Simulation summary

PBEsol run on O at the (10-13)[1-210] symmetric tilt grain boundary in hcp Ru, one solute atom per 0.67 nm² (remark: the same calculation in r2SCAN missed its lab check) finished: energy change on moving the solute from an interstitial site in bulk Ru to the most stable segregation site = -1.16 eV